Computed values

When the reaction Al(CH3CH(CH2)CH3)3I* → Al(CH3CH(CH2)CH3)3* + I* on Al/Cu-terminated θ-CuAl2(101) is calculated with harmonic transition-state theory on RPBE//rev-vdW-DF2 (remark: no saddle was found on the path), the log10(k1/s⁻¹), forward step, T = 200 °C is 13.0, the log10(k1/s⁻¹), forward step, T = 300 °C is 13.1, the log10(k1/s⁻¹), forward step, T = 400 °C is 13.1 and the log10 of the reverse reaction rate per site in s⁻¹ at unit coverages and 300 °C is 11.4.

When single I atom adsorbed on Rh(111) with 1.3 preadsorbed hexafluoroacetylacetonate ligands per nm² (1.57 nm² cell, hfac: hexafluoroacetylacetonate) is calculated with optB88-vdW//rev-vdW-DF2 (remark: the same calculation in rev-vdW-DF2 missed its lab check on clean surfaces), the ΔE_ads (negative for stable adsorption) is -3.42 eV.

We ran r2SCAN on r2SCAN+rVV10 geometries on an N atom (in NH; bonded to H, and to O of the surface; accepting an H bond from O) of reacted atomic N (turned into NH (with H from the slab, on O)) on low-cristobalite SiO₂ (101) facet terminated by single silanols at 4.9/nm² (adsorption density 0.61 nm⁻²) (remark: other products may be lower) and found that its ground-state q_Bader(N) is -0.24 e and its N atomic spin moment (ground state) is 0.56 Bohr magnetons.

When Cd on Ga's site next to Mg on Ga's site in wurtzite GaN (space group P63mc) (charge 0, spin 1, about Cs symmetry, nucleus: Ga with 4 N at 1.92 to 1.94 Å, 1.92 Å from the atom with the most spin, mean of 2 alike) is calculated with PBEsol on HSE06 geometries (remark: the isotropic part lacks core polarization), the isotropic hf interaction constant a of ⁶⁹Ga is -35.2 MHz and the Ga-69 dipolar hyperfine constant A_dip (A∥ = A_iso + 2A_dip) is -0.86 MHz.

When InAlP₂:Te (space group P-4m2) with Te substituting 1.56% of P, [Te_P] = 3.4×10²⁰ cm⁻³ (long-range-ordered alloy, regularly spaced neutral dopants, constrained to the pristine r2SCAN cell, no SO coupling) is calculated with LAK on r2SCAN geometries (remark: the same calculation in HSE06 missed its lab check), the calculated Δ(EC − EV) on doping for the host-like band edges is -0.021 eV.

When an ordered monolayer of the thiol C4H10S (R-SH → RS* + H*, R = butyl, H* on a surface anion) on clean AlN(10-10) is calculated with r2SCAN+rVV10 on rev-vdW-DF2 geometries (remark: this kind of calculation missed its lab check), the coverage Γ of lowest E per molecule (tested at 2.59, 3.24 and 4.32) is 3.24 molecules/nm².

We ran optB88-vdW//rev-vdW-DF2 on the surface reaction SiBrI₃(ads) → SiI₃(ads) + Br(ads) on C49-TiSi₂(021) with Si termination (lattice parameters a < c < b) (remark: not checked against measurements; the surface itself rearranges; an adsorbate has partly split) and found that its reaction energy E_rxn, non-interacting separate adsorbates is -1.58 eV.

We ran PBEsol on Ti migration by the interstitial mechanism in alpha-quartz GeO2 (space group P3121) (path: the lowest for long-range travel along one line, charge +4) (remark: a rival form or path lies close; not checked against measurements) and found that its lowest principal value of the elastic dipole difference, saddle point minus orientation-averaged ground state (positive = expansive) is -4.7 eV, its ΔP2 (ΔP1 ≤ ΔP2 ≤ ΔP3), principal values of the saddle-point elastic dipole minus the orientation-averaged ground-state dipole, positive = expansive is 1.4 eV and its largest principal value of the saddle-point elastic dipole tensor relative to the orientationally averaged ground-state dipole tensor (positive for lattice expansion) is 3.6 eV.

When Fe on Y's site in cubic Y2O3 (space group Ia-3) (on the 8a site with 6 O neighbours at a mean 2.28 Å, with the pure elements as reservoirs) is calculated with HSE06 (remark: a hybrid suits this metal reservoir poorly; not checked against measurements), the E_form at the VBM (q = -2) is 14.75 eV.

We ran r²SCAN on Ga at the [1-10] Σ19 (116) symmetric tilt grain boundary in bcc Mo (Mo substitutional site, 1.6 Å off the boundary plane, 1 solute/0.61 nm²) (remark: this method missed its lab check) and found that its segregation energy relative to a substitutional site in bulk Mo (negative = favorable segregation) is -0.40 eV.

We ran LAK on r2SCAN geometries on a Ga atom (bonded to 4 O; 3.41 Å from the defect) at an O vacancy holding two H (charge 0; as two H on metals; the missing O was bonded to 2 In, 1 Ga and 1 Zn; nearest metals Zn at 2.1 Å, In at 2.2 Å, Ga at 2.3 Å, In at 2.4 Å and In at 3.3 Å) in amorphous multicomponent oxide with In, Ga and Zn cations in a mole ratio of 1:2:1 (remark: such values missed their lab check; a learned potential made the glass) and found that its ⁷¹Ga quadrupole coupling constant (C_Q) is 14.6 MHz.

When interfacial Mn at coincident Rh(111)/w-AlN(000-1) (N-terminated) (energetically preferred site, 0.75 nm² of interface per solute atom, 4:3 surface cells matched at 30°, mismatch strain of -0.1% and -0.1% taken up by AlN) is calculated with r²SCAN (remark: an idealized interface, with no sites tried inside the AlN), the distance between the manganese solute and its closest nitrogen neighbor is 2.52 Å, the distance between the manganese solute and its closest rhodium neighbor is 2.57 Å, the distance between the manganese solute and its closest aluminum neighbor is 2.98 Å, the Bader charge of solute Mn is 1.04 e, the Hirshfeld magnetic moment on the Mn solute atom is 3.98 Bohr magnetons and the Voronoi volume of the Mn solute is 13.5 Å^3.

We ran binary-encounter-Bethe (BEB) theory on G0W0 levels//ωB97X-D3(BJ) on gaseous WOF (name: fluorooxotungsten) (remark: not checked against measurements) and found that its 10 eV total electron ionisation (EI) cross-section is 0.0646 Å², its 12 eV total electron ionisation (EI) cross-section is 0.460 Å², its 15 eV total electron ionisation (EI) cross-section is 1.28 Å², its 20 eV total electron ionisation (EI) cross-section is 2.95 Å², its 30 eV total electron ionisation (EI) cross-section is 5.20 Å² and its 50 eV total electron ionisation (EI) cross-section is 7.12 Å².

When a single Zn adatom at an A step (with a square microfacet) of Au(111) is calculated with transition-state theory on RPBE with r2SCAN+rVV10's prefactor (remark: the same calculation in r2SCAN+rVV10 missed its lab check on barriers), the edge-diffusion jump rate per path along the base of the step at 25 °C is 89000 s⁻¹, the edge-diffusion jump rate per path along the base of the step at 100 °C is 3.2e+06 s⁻¹, the edge-diffusion jump rate per path along the base of the step at 250 °C is 1.9e+08 s⁻¹ and the edge-diffusion jump rate per path along the base of the step at 400 °C is 1.8e+09 s⁻¹.

We ran r²SCAN on Hf on La's site next to a vacancy of La in hexagonal La2O3 (space group P-3m1) (charge -2, on the O site with 4 La at 2.37 to 2.45 Å, atom: Hf with 6 O at 2.05 to 2.26 Å, part of the defect) and found that its Hf Bader charge q (ground state) is 2.57 e.

We ran HSE06 ΔSCF on r2SCAN+rVV10 geometries on a C atom (in C6H16HfN2; bonded to 3 H and N; C-N 1.47 Å) of the adsorbed product of the step O-H* + O-Hf(NEtMe)3* → (O)2Hf(NEtMe)2* + HNEtMe (earlier: Hf(NEtMe)4 binds at O-H and loses NEtMe as HNEtMe) on hydroxylated m-HfO₂(-111) slab with 2.3 singly coordinated and 2.3 bridge-bonded OH groups per nm² of surface (adsorption density 0.76 nm⁻²) (remark: not checked against measurements; the product may have lower forms) and found that its core-level shift of C 1s, referenced to C bonded to 3 H and N in isolated Hf(NEtMe)4, mean of 4 such atoms is -0.99 eV.

We ran r²SCAN on the (11-20) face of tantalum mononitride (space group P-6m2, hexagonal) (WC prototype, 16.1 Å slab, stepped termination, in-plane cell 2.88 × 10.17 Å, on one of the two slab faces, N atom lying 0.28 Å below the outermost atom) (remark: r2SCAN probably overstates the clean faces' magnetism) and found that its Bader charge is -1.72 e, its shortest N-Ta interatomic distance is 2.138 Å and its local magnetic moment is 0.00 Bohr magnetons.

When H₂O(ads) on Ir(211) with an initial acetylacetonate coverage of 1.6 per nm² (1.82 nm² cell, acac: acetylacetonate) is calculated with optB88-vdW//rev-vdW-DF2 (remark: the same calculation in rev-vdW-DF2 missed its lab check on clean surfaces; the layer rearranges into a lower form than its reference; the search may have missed a lower arrangement of the layer), the ΔE_ads (negative for stable adsorption) is -0.83 eV.

When Zr at the coincidence interface of Ru(0001) with N-terminated TiN(111) (one solute atom per 1.01 nm², matched at 16:13 surface cells, rotated by 13.9°, TiN strained by 0.3% and 0.3%) is calculated with r²SCAN (remark: this method missed its lab check; an idealized interface, with no sites tried inside the TiN), the change in Griffith work of interfacial separation per solute atom (Rice-Wang, negative if embrittling), solute on the ruthenium fracture surface is 1.23 eV and the work of separation with solute minus that without, per area (solute on the Ru side of the fracture) is 0.19 J/m^2.

When interstitial B in Si2CN4 (space group Aea2) is calculated with DD-RSH-CAM (remark: a lower state may be missing; a charge may not be stable; this method missed its lab check on levels), the E_rel (h⁺ capture at q = 0) is 2.60 eV.

We ran DD-PBE0 on HSE06 geometries on the Sn-vacancy pair (SnGe–VSi) in zinc-blende SiGe (space group F-43m, cubic) (an ordered alloy, charge -1, spin 1/2, about Cs symmetry, nucleus: Ge with 3 Si at 2.39 to 2.45 Å and 1 Sn at 3.02 Å, with the most spin, mean of 2 alike) (remark: sensitive to the k-mesh; the isotropic part lacks core polarization) and found that its a_iso(⁷³Ge) is -70.8 MHz and its uniaxial part (A∥ − A_iso)/2 of the Ge-73 hyperfine tensor is -7.52 MHz.

We ran r²SCAN on the Be-vacancy pair (BeGa–VAs) in zinc-blende gallium(III) arsenide (charge 0, atom: Ga with 3 As at 2.50 to 2.62 Å and 1 Ga at 2.94 Å, 2.0 Å from the defect) (remark: the vacancy's electrons may be shared out unevenly) and found that its Ga Bader charge q (ground state) is 0.44 e and its defect-induced change in the Bader charge on gallium is -0.23 e.

When In/La co-doped zinc-blende AlN (4.17% In and 4.17% La, as fractions of cation sites) (unstressed, disorder represented by a single Al₄₄In₂La₂N₄₈ quasirandom cell) is calculated with LDA (remark: not checked against measurements), the relative energy with respect to the wurtzite phase is 38.6 meV per formula unit.

We ran RPBE on r2SCAN geometries on vacancy-mediated Cd diffusion in zirconium monocarbide (space group Fm-3m, cubic) (on the Zr sublattice, in a pair with one Zr vacancy) (remark: the same calculation in r2SCAN missed its lab check; an upper bound; a lower path may be missing) and found that its diffusion activation energy at constant vacancy concentration is 1.75 eV.

We ran LAK on r2SCAN geometries on a Zn atom (bonded to 4 O at 1.89 to 2.05 Å) in amorphous indium zinc oxide with an atomic In:Zn ratio of 1:3 (sample 7, generated by quenching, no defect introduced) (remark: such values missed their lab check; a learned potential made the glass) and found that its QCC C_Q for Zn-67 is -23.2 MHz.

When V_O–S complex near the a-HfO₂/a-In₂O₃ interface (6.5 Å deep in a-In₂O₃, measured from interface 1) is calculated with HSE06 (remark: one site in one model; not checked against measurements), the binding energy of S relative to a free S atom (positive if bound), charge state +1 before and after binding is 3.07 eV and the binding energy of S relative to a free S atom (positive if bound), charge state 0 before and after binding is 4.70 eV.

When the reaction Ni(dmap)2* → Ni(CH3N(CH3)CH2C(CH3)O)(dmap)* + H* on Ni/Si-terminated NiSi(111) precovered with 7.8 Ni per nm² (1.54 nm² cell, dmap: 1-dimethylamino-2-propoxide) is calculated with r2SCAN+rVV10//rev-vdW-DF2 (remark: the same calculation in rev-vdW-DF2 missed its lab check on clean surfaces' barriers; the barrier may be too high, as the path starts above the reactants' lowest state), the reaction barrier measured from the adsorbed reactant is 1.16 eV and the apparent activation barrier, referenced to the gas-phase reactant is -2.47 eV.

When the etch step (*N)2Si(OH)2 + H2O(g) → (*N)Si(OH)3 + *NH (H2O breaking the Si-N back bond; once the site has reacted with 1 H2O) on amorphous Si3N4 with 4.3 NH2 and 4.3 NH per nm² (at the Si that starts bonded to O at 1.65, O at 1.66, N at 1.74 and N at 1.74 Å, whose 1.74 Å bond breaks, 1.16 nm² cell) is calculated with transition-state theory on rev-vdW-DF2//r2SCAN+rVV10 (remark: r2SCAN+rVV10 missed its lab check on barriers; its edge-sharing tetrahedra may be unusually reactive; one patch of a glass that a learned potential made; one site of one small amorphous model; the surface is metastable, as it has a lower form), the log10 of the forward rate per vacant site (s⁻¹) from the gas at a reactant partial pressure of 1 Torr and 25 °C is -11.8, the log10 of the forward rate per vacant site (s⁻¹) from the gas at a reactant partial pressure of 1 Torr and 250 °C is -6.0, the log10 of the forward rate per vacant site (s⁻¹) from the gas at a reactant partial pressure of 1 Torr and 600 °C is -2.8, the log10(k/s⁻¹) for barrier crossing from the adsorbed state at 25 °C is -11.5, the log10(k/s⁻¹) for barrier crossing from the adsorbed state at 250 °C is -1.1 and the log10(k/s⁻¹) for barrier crossing from the adsorbed state at 600 °C is 4.5.

We ran PBEsol on HSE06 geometries on an O vacancy (charge +2; 2.7 Å into the amorphous Al2O3 from the interface at the Ga face (0001) of Al0.25Ga0.75N; nearest its centre are O at 1.5 Å, Al at 1.7 Å and Al at 1.9 Å) in a stack of Al₀.₂₅Ga₀.₇₅N(0001)–Al₂O₃ interface structure (remark: atoms' shifts narrowly missed their lab check; one small model of the interface; the glass has partly ordered) and found that its initial-state O 1s BE with the defect minus that without it, for one atom 2.4 Å from the defect center is 0.80 eV, its initial-state Al 2p BE with the defect minus that without it, for one atom 2.5 Å from the defect center is 0.44 eV, its initial-state O 1s BE with the defect minus that without it, for one atom 2.6 Å from the defect center is 0.93 eV, its initial-state O 1s BE with the defect minus that without it, for one atom 2.7 Å from the defect center is 0.77 eV, its initial-state O 1s BE with the defect minus that without it, for one atom 2.8 Å from the defect center is 0.69 eV and its initial-state O 1s BE with the defect minus that without it, for one atom 3.0 Å from the defect center is 0.63 eV.

We ran PBEsol on Ru at the Σ3 (112)[1-10] symmetric tilt grain boundary in bcc W (one solute atom per 0.74 nm²) (remark: only its sign in r2SCAN was checked against measurements) and found that its Rice-Wang change in cleavage work per impurity atom (negative when embrittling), impurity at its minimum-energy site on either cleaved surface is -0.65 eV.

When gaseous SiMe3(NMe2) (name: (dimethylamino)trimethylsilane (DMATMS)) is calculated with binary-encounter-Bethe (BEB) theory on Hartree-Fock orbitals with an ωB97M-V threshold (remark: this method missed its lab check), the maximum total electron-impact ionization cross section is 19.7 Å².

We ran r²SCAN on an O atom (bonded to 3 In; 3.84 Å from the defect) at an O vacancy holding two H (charge 0; as two H on metals; the missing O was bonded to 2 In and 1 Zn; nearest metals Zn at 1.9 Å, In at 2.2 Å, In at 2.4 Å, Zn at 3.2 Å and In at 3.4 Å) in amorphous In-Zn oxide (In:Zn = 5:1) (remark: not checked against measurements; a learned potential made the glass; the structure isn't a minimum in HSE06; with the core hole its sign may differ) and found that its ΔEB(O 1s, initial state) with respect to the pristine-film O average is -0.19 eV and its initial-state O 1s core-level binding energy shift relative to the same atom in the defect-free structure is -0.10 eV.